Calculated properties

compound & space group & system & functional & result \\
\hline
TiWCr2N2 & P4mm & sulfur substitutional on nitrogen (S_N) (next to 1 Cr, 1 Ti and 4 W), 1 in 8 & r²SCAN & lattice constant a 2.982 Å; lattice constant c 7.344 Å; mean distance from the doped site to its 6 nearest neighbours 2.301 Å; change in volume per atom 4.679 % \\
MgAl2GeO6 & C2/c & - & HSE & lattice constant a 8.758 Å; lattice constant b 10.21 Å; lattice constant c 5.542 Å \\